First-principles data

Compound	Symmetry	System	Method	Result
MgAl2Te4	R-3m, #166	-	r2SCAN+rVV10	bulk elastic modulus 29 GPa
WPd4	I4/m, #87	-	DFT-r2SCAN	volume 14.8 Å³/atom
Li2Pt3Ge	P-3m1	-	DFT-r2SCAN	magnetic moment 0.00 Bohr magnetons per atom
Cd2InAsS2	Cmc21, #36	(100) surface plane	DFT-r2SCAN	surface energy γ 0.36 J/m^2
Ag2Ga2Te3Se	C2	-	AMSET without the carriers' screening of phonons (r2SCAN's bands fitted to HSE06's, with spin-orbit coupling)	thermoelectric power from AMSET for 10¹⁹ electrons/cm³ at 600 K -133 μV K⁻¹; intrinsic electron–polar-phonon scattering rate at 600 K 29.7 per ps
Mn2Si13C11N4	Cmc21, #36	-	DFT-r2SCAN	shear modulus μ 154 GPa; Young's modulus 374 GPa
YZr2B6	P6/mmm, #191	(11-26) surface plane	DFT-r2SCAN	surface energy γ 2.78 J/m^2
KCaH3	Pnma	-	DFT-HSE06	magnetic moment 0.00 Bohr magnetons per atom
ZnAl2SnAs4	I-4	-	DFT-r2SCAN	volume 24.0 Å³/atom
Hf3NH2	R-3m, #166	-	r2SCAN, intrinsic part, bands filled at 300 K	intrinsic spin Hall conductivity calculated with r²SCAN -333 ħ/e S/cm; unconventional spin Hall conductivity (r²SCAN, spin polarisation along the spin flow) 5 ħ/e S/cm
Cu2Ta4O11	C2/c, #15	temperature: 300	r2SCAN+U	lattice thermal conductivity along the most conductive direction at 300 K (BTE, r2SCAN+U) 2.96 W/m-K; directionally averaged isotopically pure lattice thermal conductivity κ_lat at 300 K from the Boltzmann transport equation with r²SCAN+U 2.17 W/m-K; four-phonon scattering fraction for heat-carrying modes at 300 K from the Boltzmann transport equation with r2SCAN+U 15.0 %; MFP above which phonons contribute half of κL at 300 K from the Boltzmann transport equation with r²SCAN+U 4.5 nm; lattice thermal conductivity along the a axis at 300 K from the Boltzmann transport equation with r2SCAN+U 1.91 W/m-K; b-axis lattice thermal conductivity κl at T = 300 K from Boltzmann transport theory at the r²SCAN+U level 1.68 W/m-K
ordered Mg0.75Cd0.25Sb2	C222, #21	-	r2SCAN+rVV10	shear modulus μ 14 GPa; Young's modulus 37 GPa
InMoO3	R-3	-	DFT-HSE06	volume 12.2 Å³/atom
BaBi2O	P-3m1	-	DFT-r2SCAN	formation enthalpy -1.30 eV atom⁻¹
TiNb4O5	P4/m, #83	-	r2SCAN+U	density 6.77 g/cm^3; energy relative to competing phases 30 meV atom⁻¹; density of states at the Fermi level 0.28 per eV per atom
ThIrSb	F-43m, #216	-	DFT-HSE06	calculated min. direct gap 1.07 eV